First-principles data

Task: estimate the r2SCAN meta-GGA result for a Ga atom (neighbours O at 1.83, 1.85 and 1.85 Å; H at 1.68 Å; nearest metal In at 3.04 Å; 1.68 Å from the defect) at an O vacancy holding one H (charge +1; as H on metal; the missing O was bonded to 1 In, 1 Ga and 2 Zn; nearest metals Ga at 1.8 Å, Zn at 2.0 Å, Zn at 2.4 Å, In at 2.6 Å and Zn at 3.5 Å) in a-In–Ga–Zn–O with cation ratio In:Ga:Zn = 2:1:3 (remark: such values missed their lab check; a learned potential made the glass).
Answer: nuclear quadrupole coupling constant C_Q of ⁷¹Ga -9.2 MHz and electric-field-gradient (EFG) asymmetry η 0.50

Q: What does ωB97M-V//ωB97X-D3(BJ) give for the gas-phase dissociation Fe(iPr-amd)⁺ → Fe⁺ + iPr-amd (iPr-amd: N,N'-diisopropylacetamidinato) (remark: not checked against measurements; a ground state's spin is unsure)?
A: The D(0 K) is 5.12 eV.